First-principles data

HISS gives Nb6WZn (I4/mmm) a N(E) within ~0.4 eV of E$_{F}$ of 0.812 states/eV per atom.
AM05 predicts that Pt$_\text{Pd}$ in PdYMg$_{2}$ (Cmcm) (1 in 6) (remark: doubtful: it includes the strain energy of another functional's geometry) has an energy of substitution of -0.67 eV.